tantalum pentoxide (Ta₂O₅) (Cmmm), Cl dopant on an O site (site 1 of 3), Cl doping level: 10% / r2SCAN meta-GGA / lattice parameter a 3.808 Å / cell parameter along the b axis 12.94 Å / c 4.224 Å / ⟨d_NN⟩ (dopant site, 2-fold coordination) 2.409 Å / atomic volume change ΔΩ/Ω_0 7.220 %
(110)-oriented SnCoSc surface (Fmmm), 9.1 Å slab / DFT (PBEsol) / calculated energy band gap 0.00 eV
ScGeSbTe₄ (R3m) / rVV10 (remark: doubtful) / electronic density of states near the Fermi level (within about 0.4 eV) 0.115 states/eV per atom
AlGa3P4 (P-43m) / GFN1-xTB (tight binding) / E_mix (ref. AlP and GaP, both F4̄3m) -34.42 meV/atom
ZrSi₂O₆ (C222) / DFT-LDA (remark: doubtful: it includes the strain energy of another functional's geometry) / ΔE_f -3.22 eV per atom
FeMnTe₂ (P3̄m1) / PET-OMat-S (machine-learned potential) / B_0 54 GPa
ZrWS₂Te₂ (P6̄m2), Sb dopant on a Te site, 1/8 substitution / rVV10 / ΔE_sub 1.11 eV
(112̄0)-oriented Cd₂SSe surface (R3m), 6.4 Å slab / PET-MAD-S 1.6 (machine-learned potential) / surface energy γ 0.44 J m-2